Calculated properties

Within DD-PBE0 on HSE06 geometries, interstitial Nb in diamond cubic Si in Fd-3m (charge 0, spin 1/2, about C3v symmetry) (remark: sensitive to the k-mesh) is found to have a net spin on all the Nb atoms of 0.34 electrons and a net spin on all the Si atoms of 0.66 electrons.